formula  symmetry  system  functional  result
Hf4AgCu  No. 123  -  HSE06 hybrid DFT  density of states N(E) averaged over approximately EF ± 0.4 eV 0.371 states/eV per atom
MoSTe  No. 216  -  DFT-LDA  density of states N(E) averaged over approximately EF ± 0.4 eV 0.676 states/eV per atom
SnSi6C2Ge5  No. 160  -  r2SCAN+rVV10  density of states N(E) averaged over approximately EF ± 0.4 eV 0.062 states/eV per atom
1T-tungsten disulfide  -  -  DFT-LDA  density of states N(E) averaged over approximately EF ± 0.4 eV 0.415 states/eV per atom
GePbSi2C3Sn  Cm  -  r2SCAN+SOC  density of states N(E) averaged over approximately EF ± 0.4 eV 0.075 states/eV per atom; mixing energy relative to GeSi3C3Sn and GePb3C3Sn in the Cm structure 60.09 meV per atom
YLuB2  No. 2  -  r2SCAN+D3(BJ)  density of states N(E) averaged over approximately EF ± 0.4 eV 0.569 states/eV per atom; mixing energy relative to YB and LuB in the Cmcm structure 6.396 meV per atom
HfNb3S6Te2  No. 156  -  r2SCAN+D3(BJ)  density of states N(E) averaged over approximately EF ± 0.4 eV 0.593 states/eV per atom
Ca3Pb6BiSb2  No. 12  on the lattice of Ca3In6BiSb2  r2SCAN meta-GGA  density of states N(E) averaged over approximately EF ± 0.4 eV 0.455 states/eV per atom
NiCoGe4  Cmmm  -  r2SCAN meta-GGA  density of states N(E) averaged over approximately EF ± 0.4 eV 0.356 states/eV per atom; highest phonon frequency at q = 0 for the cell used in the calculation 314.3 cm⁻¹
Bi4Te3O4  Amm2  on the lattice of Bi4Se3O4  optB86b-vdW  density of states N(E) averaged over approximately EF ± 0.4 eV 0.119 states/eV per atom
V4TeSe  Imma  -  optB88-vdW  density of states N(E) averaged over approximately EF ± 0.4 eV 0.839 states/eV per atom
δ-Ni2Al3  P-3m1  -  OFR2  density of states N(E) averaged over approximately EF ± 0.4 eV 0.276 states/eV per atom